DFT results

Calculations on dissociative electron capture by gaseous TaCl(OH) to give Ta(OH) + Cl⁻ with PBE0-D3(BJ)//ωB97X-D3(BJ) (remark: not checked against measurements; a ground state's spin is unsure) yield a thermodynamic energy threshold E_thr at 0 K of 1.81 eV.

Calculations on a Li substitutional in Co (No. 225) with PBEsol yield a local magnetic moment on the solute atom of 0.0 μ_B and a defect-induced magnetic moment change ΔM of -2.0 μ_B.

With r2SCAN+rVV10//rev-vdW-DF2, we obtain for the elementary step HCpEt* → CpEt* + H* on the (111) surface of nickel (EtCpH: 1-ethylcyclopentadiene) (remark: the same calculation in rev-vdW-DF2 missed its lab check) an ETS − EIS, with the adsorbed reactant as initial state of 0.27 eV and a TS energy vs. gas-phase reactant of -1.69 eV.

With transition-state theory on r2SCAN+rVV10, we obtain for the reaction O-[C4H12NSi]* + HfCl4 → O-HfCl3* + [C4H12NSi]Cl* at a full inhibitor layer of bis(dimethylamino)dimethylsilane (bound by SiMe2(NMe2)2 + H* → SiC4H12N* + C2H7N; 2.0 per nm²), less one molecule per cell, on amorphous TiO2 with 4.1 OH per nm² (1.46 nm² cell, gas at 10 Pa) (remark: not checked against measurements; a higher saddle may lie on the way; one patch of a glass that a learned potential made; the product can fall back, so it assumes a further step that takes 1 s; with estimated vibrations) a log10(r_net / s⁻¹) per site at 150 °C, competing reactions neglected of -10.2, a log10(r_net / s⁻¹) per site at 250 °C, competing reactions neglected of -8.3 and a log10(r_net / s⁻¹) per site at 350 °C, competing reactions neglected of -7.2.

With HSE06 on r2SCAN geometries, we obtain for an O atom (neighbours Zn at 1.96 Å (which has 4 O), Zn at 1.98 Å (4 O), Zn at 2.15 Å (4 O), In at 2.22 Å (6 O); H at 2.28 Å; 2.28 Å from the defect) at interstitial H (charge 0; as H on metal; nearest metals Zn at 1.7 Å, In at 2.0 Å, Zn at 2.8 Å, Zn at 2.9 Å and Zn at 3.0 Å) in amorphous indium gallium zinc oxide with an atomic ratio of In:Ga:Zn = 2:1:3 (remark: a learned potential made the glass; the structure isn't a minimum in HSE06; this form is never the stable one in HSE06) a s contribution to the local spin moment in the PAW sphere of 0.005 electrons and a p-electron spin moment of the atom within its PAW sphere of 0.142 electrons.

With r2SCAN with a full core hole, we obtain for an O atom (neighbours Ga at 1.81 Å (which has 4 O), In at 2.18 Å (6 O), In at 2.20 Å (5 O); 2.52 Å from the defect) at an O vacancy (charge +2; the missing O was bonded to 3 In and 1 Ga; nearest metals In at 2.2 Å, Ga at 2.2 Å, In at 2.4 Å, In at 2.7 Å and Zn at 3.0 Å) in amorphous indium gallium zinc oxide with an atomic ratio of In:Ga:Zn = 4:1:1 (convolved with a 1 eV broadening function, energies calibrated on the observed peak of ZnO) (remark: not checked against measurements; a learned potential made the glass; includes a lasting rearrangement of the glass) an O K-edge absorption cross section at the 1st of 3 peaks of 0.89 Mb, an O K-edge absorption cross section at the 2nd of 3 peaks of 0.92 Mb and an O K-edge absorption cross section at the 3rd of 3 peaks of 0.36 Mb.

Calculations on splitting of chemisorbed Al(C2H5)3Br into adsorbed Al(C2H5)3 and a bromine adatom on Al-terminated Al3Ta(110) with rev-vdW-DF2 (remark: this method missed its lab check; the barrier may be too low, as DFT didn't follow the whole path) yield an ETS − EIS, with the adsorbed reactant as initial state of 0.39 eV.

Calculations on the aqueous cleavage of the Ge-F bond of [GeF4-F]⁻ by acid hydrolysis with H3O⁺ (3 further explicit waters, etchant at 1 mol/L, associative path) with ωB97M-V/C-PCM//B3LYP-D4 (remark: this method missed its lab check; the change with temperature is unreliable) yield a decadic logarithm of the Eyring–Polanyi rate per bond in s⁻¹ at 80 °C with etchant at 1 mol dm⁻³ of 2.6 and a decadic logarithm of the Eyring–Polanyi rate per bond in s⁻¹ at 160 °C with etchant at 1 mol dm⁻³ of 2.6.

With PBEsol + a wind-force scattering model, we obtain for the migration of a lattice Sc atom into a neighboring V_Sc site in Al3Sc (No. 221) (jump distance 4.09 Å, fractional displacement (1, 0, 0)) (remark: the same calculation in r2SCAN missed its lab check; may depend on the cell's size; another atom leaves its site on the way; its sign is often wrong in transition metals) a wind effective charge–resistivity product K for current along the hop direction (negative if the atom is pushed with the electrons) of -299 micro-ohm cm.

With r²SCAN, we obtain for an O atom (bonded to 1 In, 1 Ga and 1 Zn; 3.74 Å from the defect) at an O vacancy holding one H (charge -1; as H on metal; the missing O was bonded to 2 In and 1 Ga; nearest metals Ga at 2.1 Å, Ga at 2.3 Å, In at 2.6 Å, In at 2.8 Å and In at 3.5 Å) in glassy InGaZnO4 (remark: such values missed their lab check; a learned potential made the glass; it may ionize in a larger cell; metals trap two of the electrons, and in HSE06 such forms are almost never as stable as charge +1) a nuclear quadrupole coupling constant C_Q of ¹⁷O of 4.52 MHz and a ηQ of 0.29.

With rev-vdW-DF2, we obtain for CH-precovered Ir(111) (7.8 CH per nm²) with adsorbed CH3 (surface cell area 1.03 nm²) a sum of net atomic Bader charges over the adsorbate of -0.15 e, a change in work function due to adsorption of 0.02 eV and an upper end of the adsorbate's harmonic vibrational spectrum of 3029 cm^-1.

With r2SCAN on PBEsol geometries, we obtain for Pt_Mo at the 1/2⟨111⟩ edge dislocation in Mo (No. 229) (b = 1/2⟨111⟩, line direction ⟨112⟩, slip plane (110), defect spacing of 7.7 Å along the line) (remark: this method missed its lab check in other metals) a binding energy to the dislocation (positive = attractive) of 1.11 eV.

Calculations on one impact of a neutral 35 eV Ar atom on fluorinated (-111) facet of m-HfO2 carrying 18.3 F per nm² (incident along the normal, aimed at a point 0.1 Å from the middle of the widest gap between the top atoms, on a line that passes 1.73 Å from F 1.0 Å above the top and 1.85 Å from F 0.3 Å above the top, slab at 0 K) with r2SCAN molecular dynamics (remark: one trajectory, not a mean) yield a maximum recoil energy of any F target atom of 4.68 eV.

With r2SCAN ΔSCF on r2SCAN+rVV10 geometries, we obtain for a surface Al atom (bonded to 6 Ni and 2 Al, and to F and C of the adsorbate; 0.5 Å above the adsorbate-free surface's top heavy atom) beside reacted CF (split into C (on Al and Ni) and F (on Al)) on bare NiAl(110) (coverage 1.08 per nm²) (remark: its lab check passed, but had no case like this; other products may be lower) an Al 2p3/2 relative binding energy (substrate line set to zero) of 0.41 eV, an Al 2p3/2 BE shift from the substrate line (initial-state part only) of 0.15 eV and a ΔBE_final(Al 2p3/2) vs. substrate peak of 0.26 eV.

Calculations on La–NH2 bond cleavage in gas-phase La(NH2) with ωB97M-V//ωB97X-D3(BJ) (remark: not checked against measurements; an atom's spin-orbit lowering may be too small) yield a D_0 of 4.07 eV.

With r2SCAN-D4//ωB97X-D3(BJ), we obtain for the WCl5⁺ + CF3 + 2e⁻ channel in electron ionization of gas-phase W(CF3)Cl5 (remark: not checked against measurements) a thermodynamic energy threshold E_thr at 0 K of 9.33 eV.

Calculations on a C dangling bond (backed by three Si) near the interface of SiO2 on the polar faces of 4H-SiC (model 3) (0.8 Å into the 4H-SiC from interface 2, the C face, (000-1), of 4H-SiC against SiO2, total charge 0, reaction: C• + H2 → C-H + H) with r2SCAN+rVV10 (remark: one path at one site in one model; the same calculation in HSE06 missed its lab check) yield an activation energy of the forward reaction of 0.06 eV, a reverse barrier of 0.18 eV and a reaction energy of -0.12 eV.

Calculations on the reaction Mo(NMe2)4 → Mo(NMe2)3* + NMe2* (Mo(NMe2)4 = tetrakis(dimethylamido)molybdenum) at a full inhibitor layer of (dimethylamino)trimethylsilane (bound by SiMe3(NMe2) → SiC5H14N* + ½ H2; 2.0 per nm²), less one molecule per cell, on clean W(110) surface (1.48 nm² supercell) with optB88-vdW//r2SCAN+rVV10 (remark: not checked against measurements) yield a ΔETS (vs. separated reactants) of -1.96 eV, an activation barrier from the adsorbed state of 0.74 eV, an inhibitor-induced shift in transition-state energy (inhibited minus uninhibited surface, each at its best site) of 2.21 eV and a ΔE_rxn (separated reactants → adsorbed products) of -2.28 eV.

Calculations on the reaction SiH4(g) + Cl* → H* + SiH3Cl(g) (exchange with a surface group; the two bonds swap partners) at a surface Si atom on Cl-terminated Si(001)-(2×1) with one subsurface C atom directly below the reaction site (2.36 nm² surface cell) with transition-state theory on RPBE//r2SCAN+rVV10 (remark: not checked against measurements) yield a log10 of the rate in s⁻¹ per unoccupied site for gas-phase reactant at 1 Torr crossing the barrier at 400 °C of -13.9, a log10 of the rate in s⁻¹ per unoccupied site for gas-phase reactant at 1 Torr crossing the barrier at 600 °C of -10.1, a log10 of the rate in s⁻¹ per unoccupied site for gas-phase reactant at 1 Torr crossing the barrier at 800 °C of -7.7 and a log10 of the rate in s⁻¹ per unoccupied site for gas-phase reactant at 1 Torr crossing the barrier at 1000 °C of -6.0.

With optB88-vdW//rev-vdW-DF2, we obtain for the reaction Al(CH3)Cl* → Al(CH3)* + Cl* on Ru(0001) (remark: this method puts whole depositions too far uphill) a reaction energy at infinite separation of the adsorbed species of -0.36 eV.

Calculations on atomic F adsorbed on Si-terminated NbSi2(10-12) with detailed balance with unit sticking on RPBE//rev-vdW-DF2 (remark: the same calculation in rev-vdW-DF2 missed its lab check on binding energies) yield a log10 k_des (s⁻¹) at 200 °C of -34.1, a log10 k_des (s⁻¹) at 300 °C of -25.6 and a log10 k_des (s⁻¹) at 400 °C of -19.6.

With transition-state theory on ωB97M(2)//PBE0-D3(BJ), we obtain for the gas-phase reaction InCl2(StBu) → InCl2(SH) + Me2C=CH2 (remark: not checked against measurements) a log10 of the HPL rate constant k∞ in s⁻¹ at 200 °C of -8.8, a log10 of the HPL rate constant k∞ in s⁻¹ at 300 °C of -4.7 and a log10 of the HPL rate constant k∞ in s⁻¹ at 400 °C of -1.8.

With r2SCAN+rVV10, we obtain for wurtzite-type GaN with magnesium substituted on 25% and tin on 25% of the cation sites (zero stress, single Ga24Mg12Sn12N48 SQS, monodomain state) (remark: not checked against measurements) an elastic modulus C11 of 278 GPa, an elastic modulus C12 of 115 GPa, an elastic modulus C13 of 91 GPa, an elastic modulus C33 of 284 GPa and an elastic modulus C44 of 74 GPa.

With RPBE ΔSCF on r2SCAN+rVV10 geometries, we obtain for a C atom (bonded to 2 F and C, and to Si of the surface; one of 2 alike) of intact adsorbed hexafluorobutadiene on (111)-oriented CoSi2 with a bare surface ending in the atomic planes Si, Co, Si (coverage = 0.91/nm2) (remark: its lab check passed, but had no case like this; at best metastable, as a reacted form is lower) a C 1s BE (vs. EF, one-point calibration to experiment) of 287.88 eV.